At the LDA level, As substituting for P (site 2 of 2) in P2WO8 in C2/m (1 in 8) shows a calculated largest eigenvalue gap in the neighborhood of the Fermi level of 2.079 eV and a calculated E_LUMO − E_HOMO of 2.079 eV.

At the mBEEF level, Bi substituting for Sn in SnGe2Si5 in P-42m (1 in 4) shows a calculated largest eigenvalue gap in the neighborhood of the Fermi level of 0.285 eV and a calculated E_LUMO − E_HOMO of 0.000 eV.

According to PBEsol, CuRh₅Fe₄ in P4/mmm, no. 123 has a net magnetic moment μ of 1.75 μB per atom.

At the r²SCAN level, P substituting for Ge (next to 1 Ge and 3 Si) in SnGeSi4 in P3m1 (1 in 6) shows an a-axis lattice constant of 3.997 Å, a lattice parameter c of 19.64 Å, a ⟨d⟩ from the doped site to its 4 NNs of 2.379 Å and a lattice volume change on a per-atom basis of -0.605 %.

At the HSE06 level, a substitutional barium impurity at the lanthanum site in La₂MgSi₂ in P4/mbm, no. 127 (substituted fraction x = 1/12) shows an electronic density of states near the Fermi level (within about 0.4 eV) of 0.315 states/eV per atom.

According to TASK, anti-ThCr2Si2-type BiLa₂O₂ has an electronic density of states near the Fermi level (within about 0.4 eV) of 0.147 states/eV per atom.

According to LDA, Ni₂Co₇Fe in P3m1, no. 156 has an electronic density of states near the Fermi level (within about 0.4 eV) of 1.209 states/eV per atom, a degree of spin polarisation around E_F of -35.07 % and a largest single-site spin moment (m_max) of 2.203 μ_B.

According to HSE06, neutral zinc on the mercury site (site 1 of 3) in Zn₃Hg₄CdTe₈ in Cmm2, no. 35 (32-atom cell, μ_i = μ_i(pure element)) (remark: doubtful: it includes the strain energy of another functional's geometry) has a defect formation enthalpy ΔH_f of -0.63 eV.

According to MS-B86bl, Rh₃Si in I4/mcm, no. 140 has an electronic density of states near the Fermi level (within about 0.4 eV) of 0.779 states/eV per atom.

According to LDA, a neutral copper monovacancy in AlCu₂Hf in P6₃/mmc, no. 194 (32-site supercell) has an electronic density of states near the Fermi level (within about 0.4 eV) of 0.412 states/eV per atom.

At the r²SCAN level, the (112̄0) surface of Pd₃Co in R3̄m, no. 166 (6.7 Å thin film) shows an electronic density of states near the Fermi level (within about 0.2 eV) of 0.856 states/eV per atom, a degree of spin polarisation around E_F of -52.32 % and a largest single-site spin moment (m_max) of 2.230 μ_B.

According to MACE-MPA-0+D3(BJ) (machine-learned potential), a neutral selenium monovacancy (site 4 of 7) in SnCs₃PSe₇ in P1̄, no. 2 (24-atom cell, μ_i = μ_i(pure element)) has a defect formation enthalpy ΔH_f of 0.64 eV.

According to vdW-DF, VNbO₅ in P2₁/m, no. 11 (remark: doubtful: it includes the strain energy of another functional's geometry) has a ΔE_f of -2.64 eV atom⁻¹.

At the LDA level, Mn2IrRh2PtAl2 in P-4m2 shows an electronic density of states near the Fermi level (within about 0.4 eV) of 0.445 states/eV per atom, a degree of spin polarisation around E_F of 35.39 % and a largest single-site spin moment (m_max) of 3.449 μ_B.

At the PBEsol level, a substitutional rhodium impurity at the platinum site in Sn₃Pt₂ in P6₃/mmc, no. 194 (dopant: Rh, 25%) shows an electronic density of states near the Fermi level (within about 0.4 eV) of 0.329 states/eV per atom.

According to EAM (force field), Al₆NiCo in R3m, no. 160 (remark: without LO-TO splitting) has an ω_max(Γ) of 302 cm⁻¹.